DFT results

Compound & Space group & System & Theory & Remark & Result \\
\hline
SiO2 film on the Si(110) substrate & - & Si atom (bonded to 3 Si at 2.35 to 2.42 Å; 2.1 Å from the defect's centre; 4.9 Å into the Si from the interface) at a Si vacancy (charge -2; 4.8 Å into the Si from the interface) in a stack & HSE06 ΔSCF & atoms' shifts narrowly missed their lab check; one small model of the interface; the frozen core made Si's shifts 12% too large in test molecules & Si 2p XPS chemical shift from the mean binding energy inside the defect-free silicon -1.03 eV \\
Co(0001) (clean surface) & - & ordered monolayer of the phosphonic acid C8H19O3P (R-PO(OH)2 → RPO3H* + ½ H2, R = octyl), packing density 3.81 molecules/nm², 1 per supercell & rev-vdW-DF2 & not checked against measurements; uncertain by about 0.2 μB & ΔM_spin of the FM slab upon adsorption 0.1 μB per molecule \\
α-cristobalite SiO2(101) with 4.9 single silanols per nm² & - & band of the Hf-O stretch of OH bonded to Hf (the lower in wavenumber of 2 such; one mode per cell) at the reacting site after the step Hf-O-H* + SiCl4 → Hf-O-SiCl3* + HCl (earlier: HfCl4 binds at O-H and loses Cl as HCl, then H2O replaces the grafted group's Cl with OH, releasing HCl (three times)), 1.6 nm² cell & r2SCAN+rVV10 & not checked against measurements; the product may have lower forms & out-of-plane IR intensity per cell 0.7 km/mol \\
a free-standing (001) film of 6 cation layers cut from θ (C2/m) Al2O3 & - & indexed on a 11.8 × 2.9 × 5.6 Å cell, in-plane lattice relaxed, with areas as cut, bare & r2SCAN+rVV10 & not checked against measurements; the film left that phase as it relaxed, and what it became depends on the search; the k-mesh can miss a band edge & ionisation energy I (mean of top and bottom faces) 7.28 eV; χ (mean of both faces) 3.25 eV; theoretical band gap (counting any surface states) 4.03 eV \\
monoclinic HfO2 & P21/c & Sn on Hf's site, net spin 1 μB at charge -1 and 0 μB at charge -2 & HSE06 & one charge is never the lowest (negative U); the host also self-traps holes; such energies were too low in their lab check & vertical emission energy for radiative capture of a hole by the defect in charge state -2 3.16 eV; vertical photoionization energy for hole emission from charge state -1 5.45 eV \\
gas-phase dissociative electron attachment e⁻ + α-terpinene → C10H15⁻ (SMILES C[C](C)C1=CC=C(C)CC1) + H & - & parent molecule: 1-isopropyl-4-methyl-1,3-cyclohexadiene & B2GP-PLYP-D3(BJ)//ωB97X-D3(BJ) & not checked against measurements & thermochemical onset at 0 K 2.66 eV \\
molybdenum impurity at the (10-12)[1-210] symmetric tilt boundary in hexagonal close-packed ruthenium & - & one solute per 0.69 nm² of boundary area & PBEsol & the same calculation in r2SCAN missed its lab check & minimum segregation energy over all sites, relative to a substitutional site in bulk Ru (negative if bound) -0.28 eV \\
wurtzite GaN with Sc on 50% of the cation sites & - & (0001) film at +1% biaxial strain, one quasi-random Ga24Sc24N48 cell & LDA & the same calculation in HSE06 missed its lab check & theoretical band gap (counting any defect levels) 2.51 eV \\
the reaction AlH(CH3)F* → Al(CH3)F* + H* on Al-terminated Al3Ta(110) & - & - & r2SCAN+rVV10//rev-vdW-DF2 & the same calculation in rev-vdW-DF2 missed its lab check; the top lies below the separated reactants or products & activation energy from the adsorbed reactant 0.69 eV; transition-state energy relative to the gas-phase reactant -1.63 eV \\
Hf(OH)3–OAl(OH)2(H2O) in aqueous solution & - & before reaction begins at the bond denoted by the dash & ωB97M-V/SMD//B3LYP-D4 & - & WBI of the Hf–O bond to the leaving group 1; intrinsic atomic orbital partial charge on the central hafnium atom 1.89 e; IAO charge q(O) of the leaving atom -0.97 e; E_HOMO -10.752 eV; E(LUMO) (may correspond to a diffuse state) 0.445 eV \\
zinc-blende indium monophosphide & F-43m & indium-site erbium, neutral charge state, defect density 1×10²⁰ cm⁻³ & PBEsol (partly with r2SCAN force constants) + T-matrix and Boltzmann transport & the same calculation in r2SCAN missed its lab check & average phonon-defect scattering rate at 0.5 THz due to the mass difference only 0.014 ns⁻¹; average phonon-defect scattering rate at 1 THz due to the mass difference only 0.42 ns⁻¹; average phonon-defect scattering rate at 1.5 THz due to the mass difference only 11 ns⁻¹; average phonon-defect scattering rate at 2 THz due to the mass difference only 11 ns⁻¹; average phonon-defect scattering rate at 3 THz due to the mass difference only 1.2 ns⁻¹ \\
reaction Mo((CH3)3CN)2Cl2* + AlH2* → Mo((CH3)3CN)2Cl* + AlH2Cl* on Mo(110) & - & - & r2SCAN+rVV10//rev-vdW-DF2 & this method puts whole depositions too far uphill & reaction energy with each species adsorbed separately 0.02 eV \\
In-doped AlN in the planar-constrained layered hexagonal phase (8.33% cation substitution, dopants sequentially filling neighboring (0001) planes) & - & no applied stress or strain, modeled with an Al44In4N48 cell & r2SCAN+rVV10 & - & mean Bader charge on Al atoms 2.52 e; mean Bader charge on In atoms 1.68 e; mean Bader charge on N atoms -2.45 e \\
Hg2Cd & I4/mmm & r2SCAN lattice parameters and atomic positions & HSE06 & the lattice has imaginary phonons at 295 K in one or more functionals & average Fermi velocity 15.4 ×10⁵ m/s \\
SiO2 on the polar faces of GaN & - & Ga atom (bonded to 1 H at 1.53 Å and 3 N at 1.96 to 1.99 Å; 0.7 Å into the GaN from the interface at the Ga face (0001) of GaN) in a stack & HSE06 & one small model of the interface & Ga IAO charge (ground state) 0.66 e \\
dopant–vacancy pair (La on the Hf site, O vacancy) at the head-to-tail 90° (011) domain wall in the Pca21 phase of HfO2 & - & a twin that exchanges b and c, by the operation (a,c,b), charge +1, defect at (0, 0, 0) and (0.25, -0.25, -0.25) of the non-polar parent's cell, 3-fold O site, one defect per 74 Å² of wall, wall moving with oxygen staying in its cation tetrahedron & r2SCAN on r2SCAN+rVV10 geometries & not checked against measurements & total barrier to moving the same area of domain wall with no defect present 0.064 eV \\
bare W(110) & - & surface W atom (bonded to 10 W, and to O of the adsorbate; 0.3 Å above the adsorbate-free surface's top heavy atom) beside reacted Si(OEt)4 (split into C6H15O3Si (on W) and C2H5O (on W)), coverage 0.88 per nm² & r2SCAN ΔSCF on r2SCAN+rVV10 geometries & its lab check passed, but had no case like this; other products may be lower & tungsten 4f7/2 electron binding energy below the Fermi level after calibration against a single experimental peak 31.86 eV; XPS chemical shift of W 4f7/2 from the substrate component 0.47 eV; initial-state contribution to the W 4f7/2 core-level shift relative to the substrate peak 0.55 eV; final-state relaxation term in BE(W 4f7/2) − BE(substrate W 4f7/2) -0.08 eV \\
Si–O bond cleavage in the silicon oxynitride cluster model Si(NHSiH3)2(OH)-OSiH3 by HF2⁻ in aqueous solution & - & 3 extra explicit H2O, [etchant] = 1 M, associative pathway & PBE0-D3(BJ)/SMD//B3LYP-D4 & this method missed its lab check & G(reactant complex) − G(separated reactants) at 25 °C 16.8 kJ mol⁻¹; Gibbs free energy of the first transition state (Si-F bond formation) relative to the separated reactants at 25 °C 48.7 kJ mol⁻¹; G(adduct intermediate) − G(separated reactants) at 25 °C 30.7 kJ mol⁻¹; ΔG(separated reactants → TS2) for Si–O bond cleavage with transfer of hydrogen at 25 °C 53.4 kJ mol⁻¹; Gibbs free energy of the product complex relative to the separated reactants at 25 °C 13.7 kJ mol⁻¹ \\
iridium & Fm-3m & stretched along [100] with all other stress components relaxed to a constant 2 GPa hydrostatic tension, stress and strain in excess of their hydrostatic values & RPBE & past the first instability in r2SCAN & true stress at 12.5% tensile strain 38.2 GPa; true stress at 15% tensile strain 41.0 GPa; true stress at 17.5% tensile strain 42.7 GPa; true stress at 20% tensile strain 43.6 GPa; true stress at 22.5% tensile strain 43.8 GPa; true stress at 25% tensile strain 43.7 GPa \\
zinc blende AlN with Cr on 25% of the cation sites & - & stress-free, one quasi-random Al36Cr12N48 cell & r2SCAN+rVV10 & an electronic state is unsure & effective number of nearest neighbors of Al 4.0; mean bond distance of Al to its bonded neighbours 1.890 angstrom; effective number of nearest neighbors of Cr 4.0; mean bond distance of Cr to its bonded neighbours 1.946 angstrom; effective number of nearest neighbors of N 4.0; mean bond distance of N to its bonded neighbours 1.902 angstrom \\
the gas-phase reaction [AlH2(vinyl)]2 → 2 AlH2(vinyl) & - & - & a collision-limit estimate on r2SCAN-D4//PBE0-D3(BJ) & not checked against measurements & upper-limit estimate of log10(k∞ / s⁻¹) at T = 200 °C 3.0; upper-limit estimate of log10(k∞ / s⁻¹) at T = 300 °C 5.9; upper-limit estimate of log10(k∞ / s⁻¹) at T = 400 °C 7.9 \\
moly disilicide & I4/mmm & free-standing 0.44 nm diameter [001] nanowire, longitudinal transport at 300 K, one 9-atom Mo3Si6 unit per period & PBEsol on rescaled r2SCAN geometries & not checked against measurements; partly reconstructed from the ideal cut & ballistic Landauer conductance at μ − EF = -0.2 eV 2.43 G₀; ballistic Landauer conductance at μ − EF = -0.1 eV 2.13 G₀; ballistic Landauer conductance at μ − EF = +0.1 eV 1.51 G₀; ballistic Landauer conductance at μ − EF = +0.2 eV 1.45 G₀ \\
β-Si3N4 & P63/m & Mn on Si's site, charge +1, spin 1, about Cs symmetry, nucleus: Mn with 4 N at 1.74 to 1.78 Å, part of the defect and with the most spin & DD-PBE0 on HSE06 geometries & transition-metal guests' couplings missed their lab check; the orbital term is left out, and may be large & ⁵⁵Mn Fermi contact parameter -85.7 MHz; uniaxial hyperfine parameter b of manganese-55 (defined by A∥ = a + 2b) -31.5 MHz \\
gaseous GeCpMe3 & - & name: (cyclopentadienyl)trimethylgermane & ωB97M-V without VV10//ωB97X-D3(BJ) & - & permanent dipole moment 1.16 D \\
2H-WSe2 & P63/mmc & N on Se's site next to interstitial H, 2H polytype, at the measured lattice, charge 0, C3v symmetry, local vibrational mode: the 4th highest of 5, 2-fold degenerate & r2SCAN & - & ω_harm 536 cm^-1; wavenumber ν̃ in the harmonic approximation for ²H on the defect's H site 501 cm^-1; harmonic LVM frequency (defect nitrogen as ¹⁵N instead of ¹⁴N) 521 cm^-1 \\
B4C & Cm & H on C's site, on the 2a site with 4 B neighbours at a mean 1.56 Å & DD-RSH-CAM & - & shortest H–B separation, defect charge +1 1.26 angstrom; off-center displacement of H (charge state +1) 0.89 angstrom; shortest H–B separation, defect charge 0 1.31 angstrom; off-center displacement of H (charge state 0) 0.92 angstrom; shortest H–B separation, defect charge -1 1.25 angstrom; off-center displacement of H (charge state -1) 0.94 angstrom \\
H/Si0.5Ge0.5(100)-(2×1) with 1 H on every dimer atom & - & reaction Si-H* + SiH2Cl2 → Si-SiH2Cl* + HCl (ligand exchange on a hydrogen-ended surface), A = 1.22 nm² per surface cell & ωB97M-V//r2SCAN+rVV10 with a CCSD(T) cluster correction & not checked against measurements; one random arrangement of the alloy & Ea (relative to the adsorbed state) 2.14 eV; transition-state energy relative to the separated reactants 1.78 eV; energy barrier of the reverse surface reaction, from adsorbed products 1.40 eV; overall activation energy, largest rise from any state to a later one, with desorption included 2.14 eV \\
gas-phase reaction [Be(NEt2)2]2 → 2 Be(NEt2)2 & - & - & a collision-limit estimate on ωB97M-V//PBE0-D3(BJ) & not checked against measurements & upper-limit estimate of log10(k∞ / s⁻¹) at T = 200 °C -0.1; upper-limit estimate of log10(k∞ / s⁻¹) at T = 300 °C 3.8; upper-limit estimate of log10(k∞ / s⁻¹) at T = 400 °C 6.5 \\
aqueous cleavage of the Si-Si bond of Si(SiH3)(CH3)(OH)-SiH3 (a cluster model of silicon with carbon) by water & - & direct mechanism in pure water, no adduct, 3 extra explicit H2O, alternative to the lowest-energy path found & ωB97M-V/SMD//B3LYP-D4 & this method missed its lab check & Δ‡G at 25 °C (greatest increase from the reactants or any preceding local minimum) 107.0 kJ mol⁻¹ \\
reaction in which OH⁻ cleaves the Ta–N bond of TaO(OH)2-NHTaO(OH)2, a model fragment of an oxidised tantalum nitride surface, in an aqueous medium & - & 1 M etchant, +3 explicit H2O, hydrolytic cleavage & ωB97M-V/SMD//B3LYP-D4 & this method missed its lab check; the change with temperature is unreliable; the metal has fewer neighbors than in many solids, so may react far more easily than its film; the metal may hold too few waters; ωB97M-V's barriers on metals are below measured ones; forms with a further bridge, which can be much lower, were left out & Δ‡G at 80 °C (greatest increase from the reactants or any preceding local minimum) 35.1 kJ mol⁻¹; log10 of the pseudo-first-order Eyring rate constant per bond in s⁻¹ at 80 °C and 1 mol/L etchant 7.7 \\
Cu & Fm-3m & Si-P pair (Si on Cu's site and P on Cu's site), 108-site supercell, 2.89 Å apart, on lattice sites 2.53 Å apart, sharing 4 host neighbours & RPBE on rescaled r2SCAN geometries & the same calculation in r2SCAN missed its lab check on indium's pairs in Cu and Ag & E_bind (> 0 attractive, < 0 repulsive) -0.117 eV \\
monolayer ZrS2 on monolayer GaSe in antiparallel AbbA BaC stacking & - & stacking listed bottom to top, anions in uppercase, layers strained to a common in-plane lattice constant & r2SCAN+rVV10 & not checked against measurements & E_VBM relative to the top-surface vacuum level, at k = Γ + 0.17(K − Γ) -6.078 eV; wavefunction weight on layer 1 from the bottom at the valence band edge Ev 91 %; wavefunction weight on layer 2 from the bottom at the valence band edge Ev 9 %; CBM energy at the M point referenced to the top-surface vacuum level -5.241 eV; contribution of layer 1 from the bottom to the conduction band minimum 1 %; contribution of layer 2 from the bottom to the conduction band minimum 99 % \\